ThAl2CaO6 [R32, No. 155] by HSE06 → heat of formation -3.4 eV atom⁻¹